Computed values

[TASK on r²SCAN geometries] Mn-doped GaAs (F-43m, 6.9×10²⁰ cm⁻³, 3.12% of Ga sites substituted), neutral dopant in a -43m configuration, repeated periodically, cell clamped at the dopant-free r2SCAN lattice, SO coupling ignored (remark: the same calculation in HSE06 missed its lab check; the Fermi level is uncertain): increase in the optical gap ΔE_g,opt = 0.172 eV